First-principles data

[DD-PBE0 on HSE06 geometries] β-Ga2O3 [C2/m], C on O's site next to Cl on O's site, charge 0, spin 1/2, on the O site with 3 Ga at a mean 1.91 Å and the O site with 4 Ga at a mean 2.01 Å, about Cs symmetry, nucleus: Ga with 3 O at 1.84 to 1.88 Å and 1 C at 1.91 Å, 1.91 Å from the atom with the most spin (remark: this charge is never the stable one): ⁶⁹Ga quadrupole coupling constant = -48.7 MHz, ∫(ρ↑ − ρ↓) dV over the atom's Voronoi cell = 0.007 electrons
[r2SCAN on HSE06 geometries] wurtzite GaN [No. 186], Mo_i, charge +3, spin 3/2, about Cs symmetry, nucleus: Ga with 4 N at 1.82 to 2.21 Å, 1 Mo at 2.48 Å and 1 Ga at 2.62 Å, 2.48 Å from the atom with the most spin: ⁶⁹Ga quadrupole coupling constant = -59.9 MHz, ∫(ρ↑ − ρ↓) dV over the atom's Voronoi cell = 0.044 electrons